DFT results

Crystal	Symmetry	Functional	Formation energy [eV per atom]
Y2Mn3P4	P21/m	r2SCAN+rVV10	-1.1